Simulation summary

Al₃BN₄ in Pmn2₁; r2SCAN; calculated density 3.35 g/cc; energy above the convex hull of competing phases 172 meV/atom; E_coh per atom 5.91 eV/atom
Ga₂TiBr₆ in P6₃mc; r2SCAN+D4; calculated density 4.03 g/cc; energy above the convex hull of competing phases 104 meV/atom